Computed values

r2SCAN+rVV10//rev-vdW-DF2 gives the reaction Mo(Cp)* → Mo(cyclo[CCHCHCHCH])* + H* on Mo(111) (remark: this method puts whole depositions too far uphill) a reaction energy (each species adsorbed separately) of 0.19 eV.
HSE06-D3(BJ)//r2SCAN+rVV10 predicts that the reaction HfCl4 → HfCl3* + Cl* (dissociative adsorption) on bare α-quartz SiO2(0001), closed by siloxane bridges (1.44 nm² cell) (remark: r2SCAN+rVV10 missed its lab check on barriers; a lower path may exist; may be largely strain; the saddle may be that of another motion) has an activation barrier (from the adsorbed state) of 3.99 eV, a transition-state energy (relative to the separated reactants) of 3.43 eV, a reverse barrier of 0.55 eV and an overall barrier (largest rise from any state to a later one) of 3.99 eV.
hybrid DFT (HSE06) gives B in an interstitial position in m-HfO₂ (μ_tot(q = +1) = 0 μB, μ_tot(q = 0) = 1 μB) (remark: one charge is never the lowest (negative U); from an extrapolated curve; such values missed their lab check) a relaxation energy (charge 0, from the geometry of charge +1) of 0.95 eV and a Huang Rhys factor (charge 0, from the geometry of charge +1) of 22.
DFT (r2SCAN) predicts that an In atom (with a share of the trapped electrons; neighbours O at 2.13, 2.15 and 2.18 Å; nearest metal Ga at 2.95 Å; 4.61 Å from the defect) at interstitial H (charge -1; as a hydroxyl; nearest metals Ga at 2.2 Å, Ga at 2.5 Å, Ga at 2.7 Å, Zn at 2.8 Å and In at 3.0 Å) in amorphous InGaZnO4 (remark: such values missed their lab check, which had only other elements; a learned potential made the glass; metals trap two of the electrons, and in HSE06 such forms are almost never as stable as charge +1; includes a lasting rearrangement of the glass) has a quadrupole coupling C_Q of ¹¹⁵In of 304 MHz and a field-gradient asymmetry η of 0.78.
B2GP-PLYP-D3(BJ)//ωB97X-D3(BJ) predicts that gaseous SiCl3(OMe) (name: trichloro(methoxy)silane) (remark: not checked against measurements) has a vertical ionization energy of 11.53 eV, an adiabatic ionization energy of 10.72 eV, an adiabatic electron affinity of 0.29 eV and an anion vertical detachment energy of 2.50 eV.
hybrid DFT (HSE06) predicts that vacant O site near the boundary between SiO₂ and GaN(11̄00) (site in the amorphous SiO₂ film, 2.2 Å off interface 2, CN = 2 (Si)) (remark: one site in one model) has a net spin moment (charge state +2) of 0.00 μB and a shortest distance across the vacancy, Si-Si (charge state +2) of 3.46 Å.
DFT (PBEsol) predicts that L12 Mg₃In (DFT-r2SCAN optimised crystal structure) has a product ρλ of resistivity and mean free path (constant mean free path) of 9.03 ×10⁻¹⁶ Ω m².
rev-vdW-DF2//r2SCAN+rVV10 predicts that the reaction Mo(CO)6 → Mo(CO)5* + CO* at a full inhibitor layer of ethanethiol (bound by EtSH → C2H5S* + ½ H2; 6.1 per nm²), less one molecule per cell, on bare W(110) (1.48 nm² cell) (remark: not checked against measurements; other bonds change too; the inhibitors move aside, over an unknown barrier) has a reaction energy (from the separated reactants to the adsorbed products) of -1.72 eV.
DD-r2SCAN gives B on Si's site next to interstitial Mn in diamond cubic Si (space group Fd-3m) (in its lowest form at each charge) a lowest principal value of the elastic dipole (positive if it expands the crystal) (charge 0) of -8.5 eV, a middle principal value of the elastic dipole (positive if it expands the crystal) (charge 0) of -6.3 eV and a highest principal value of the elastic dipole (positive if it expands the crystal) (charge 0) of -5.2 eV.
RPBE on rescaled r2SCAN geometries predicts that a freestanding 1.75-nm-thick (100)-oriented thin film of CoSi (space group P2₁3) (thickness 32 atomic layers, two mixed Co/Si surfaces, each cut 1.32 Å above the underlying Co/Si layer) (remark: functionals differ widely on its moments) has a largest atomic magnetic moment of 0.82 μB, a lowest atomic magnetic moment (negative if opposed to the largest) of -0.03 μB and a net sum of the atomic magnetic moments (per 32-atom cell) of 2.84 μB.
transition-state theory on optB88-vdW//r2SCAN+rVV10 predicts that W(CO)6 adsorbed on a full inhibitor layer of (dimethylamino)trimethylsilane (bound by SiMe3(NMe2) + H* → SiC3H9* + C2H7N; 2.7 per nm²) on a-Al₂O₃ with a surface OH coverage of 7.2 per nm² (1.11 nm² surface unit cell) (remark: not checked against measurements; one patch of a glass that a learned potential made; the slab has a lower form; with estimated vibrations) has a Arrhenius activation energy of molecular desorption (250 °C) of 0.72 eV, a log10 of the rate constant of molecular desorption in s⁻¹ (150 °C) of 7.9, a log10 of the rate constant of molecular desorption in s⁻¹ (250 °C) of 9.6 and a log10 of the rate constant of molecular desorption in s⁻¹ (350 °C) of 10.7.
rev-vdW-DF2 with HSE06 band edges gives Zn in an interstitial position in hexagonal GaN (μi = μi(pure element) for every species) (remark: a lower state may be missing; not checked against measurements) a formation energy with Fermi level in mid gap of 4.35 eV and a most stable charge with Fermi level in mid gap of 2 e.
ωB97M-V without VV10//ωB97X-D3(BJ) gives gaseous FeCp(SiH3)(CO) (name: carbonyl(cyclopentadienyl)(silyl)iron) (remark: not checked against measurements) a mean static electronic polarizability of 19.1 Å³.
r2SCAN ΔSCF on r2SCAN+rVV10 geometries predicts that a surface Ru atom (bonded to 9 Ru, and to O of the adsorbate; level with the adsorbate-free surface's top heavy atom) beside intact adsorbed EtCOOH on uncovered (0001) face of ruthenium (adsorbed at a surface density of 0.99 × 10¹⁴ per cm²) (remark: its lab check passed, but had no case like this) has a core-level Ru 3d5/2 binding energy (from the Fermi level, calibrated to one measured line) of 279.87 eV, a core-level Ru 3d5/2 binding-energy shift (relative to the substrate's own line) of -0.13 eV, an initial-state part of the Ru 3d5/2 shift (relative to the substrate's own line) of -0.08 eV and a final-state (screening) part of the Ru 3d5/2 shift (relative to the substrate's own line) of -0.05 eV.
r2SCAN+rVV10 gives MoF6 adsorbed on bare TiC(100) (1.21 nm² cell) a change in the cell's dipole moment on adsorption (positive if its positive end points outward) of -0.93 e Å, a change in work function on adsorption of 1.42 eV, a zero-point correction to the adsorption energy of 0.04 eV and a harmonic entropy of adsorption (250 °C, 1 bar) of -198 J/(mol K).
scalar-relativistic LDA predicts that an isolated pair of neutral F and Sc atoms (lowest electronic state found, relative to the separate atoms) (remark: not checked against measurements) has an interaction energy (0.4 Å apart) of 857.3 eV, an interaction energy (0.45 Å apart) of 635.4 eV, an interaction energy (0.5 Å apart) of 466.9 eV, an interaction energy (0.6 Å apart) of 249.5 eV, an interaction energy (0.7 Å apart) of 136.4 eV and an interaction energy (0.8 Å apart) of 77.23 eV.